DFT results

crystal, case, functional, remark, result
OH-terminated α-cristobalite SiO2(101) with 4.9 single Si-OH groups per nm², "band of the O-H stretch of OH bonded to Hf (one mode per cell) at the reacting site after the step O-Hf(OMe)3* + H2O → O-Hf(OH)(OMe)2* + MeOH (earlier: Hf(OMe)4 monomer binds at O-H and loses OMe as MeOH), 1.6 nm² cell", GGA-PBEsol, "not checked against measurements; the product may have lower forms; rough, from few k-points", "IIR per cell (in-plane, x + y) 40 km/mol"
amorphous InGaZnO4 surface carrying 6.9 × 10¹⁴ OH/cm², "band of the bend of OH bonded to two Zn (mixed with the bend of OH bonded to Ga and In; the lower in wavenumber of 2 such; one mode per cell) at the reacting site after the step O-SiH2(NEt2)* + H2O → O-SiH2(OH)* + HNEt2 (earlier: SiH2(NEt2)2 binds at O-H and loses NEt2 as HNEt2), 1.2 nm² cell", GGA-PBEsol, "not checked against measurements; one small patch, and a learned potential made the glass; the product may have lower forms", infrared band strength per cell for out-of-plane polarisation 1.9 km/mol
(2×1)-reconstructed Si(100) surface with each dimer atom capped by a single H, "band of the C-C stretch of CH3 bonded to C (the lower in wavenumber of 2 such; 2 modes per cell) at the reacting site after the step Si-H* + Ir(acac)3 → Si-Ir(acac)2* + Hacac, 1.2 nm² cell", rev-vdW-DF2, not checked against measurements; the product may have lower forms, infrared band strength per cell for out-of-plane polarisation 0.4 km/mol
"bare Ge(100), with buckled dimers (p(2×2))", "band of the rock of CH3 bonded to N (mixed with the antisymmetric N-C stretch of CH3 bonded to N; the 4th highest in wavenumber of 4 such; one mode per cell) at the reacting site after the step SiMe3(NMe2) → SiMe3* + NMe2*, 1.3 nm² cell", rev-vdW-DF2, not checked against measurements; the product may have lower forms, infrared band strength per cell for out-of-plane polarisation 0.3 km/mol
amorphous HfO2 surface carrying 6.7 × 10¹⁴ OH/cm², "band of the antisymmetric Hf-O stretch of OH bonded to two Hf (the higher in wavenumber of 2 such; one mode per cell) at the reacting site after the step O-HfCl3* + H2O → O-HfCl2(OH)* + HCl (earlier: HfCl4 binds at O-H and loses Cl as HCl), 1.2 nm² cell", GGA-PBEsol, "not checked against measurements; one small patch, and a learned potential made the glass; the product may have lower forms; less sure, as it couples to atoms that were held; rough, from few k-points", "IIR per cell (in-plane, x + y) 590 km/mol"
β-Si3N4(0001) with 6.0 NH2 and 6.0 NH per nm², "band of the symmetric N-H stretch of NH2 bonded to Si (one mode per cell) at the reacting site before the step N-H* + N-Hf(NH2)3* → (N)2Hf(NH2)2* + NH3 (earlier: HfCl4 binds at N-H and loses Cl as HCl, then NH3 replaces the grafted group's Cl with NH2, releasing HCl (three times)), 1.5 nm² cell", r²SCAN+rVV10, not checked against measurements, infrared band strength per cell for out-of-plane polarisation 2.9 km/mol
hydroxylated α-Al2O3(0001) surface with 15.3 bridging OH groups per nm², "band of the wag of CH2 bonded to two C (one mode per cell) at the reacting site after the step O-H* + Si(nPr)Cl3 → O-Si(nPr)Cl2* + HCl, 1.4 nm² cell", GGA-PBEsol, not checked against measurements; the product may have lower forms, infrared band strength per cell for out-of-plane polarisation 0.2 km/mol